Within MS2, Ge₂SnSiO₈ in #71 (remark: doubtful: it includes the strain energy of another functional's geometry) is found to have a formation energy of -2.02 eV/atom.

rock salt LaP was studied in WC (remark: doubtful: it includes the strain energy of another functional's geometry), where its formation energy equals -1.57 eV/atom. In the lab, it shows a formation enthalpy of -72.2 kcal/mol (NaCl type).

Cd2SeTe in R3m was studied in MACE-MPA-0 (machine-learned potential), where its formation energy equals -0.55 eV/atom.

HgCd₄ZnS₆ in #6 was studied in MACE-MPA-0+D3(BJ) (machine-learned potential), where its formation energy equals -0.62 eV/atom.

Within r2SCAN+rVV10, Sc₂Ge₄InGaTe₁₀ in #156 is found to have a formation energy of -0.47 eV/atom.

WTiO4 in P-421m was studied in PBE, where its formation energy equals -2.40 eV/atom.

MoW₂Ta₂ in #8 was studied in r2SCAN+rVV10 (remark: doubtful: it includes the strain energy of another functional's geometry), where its formation energy equals -0.08 eV/atom.

Within PBE, Cd3MgZn2S4Se2 in P3m1 is found to have a formation energy of -0.78 eV/atom.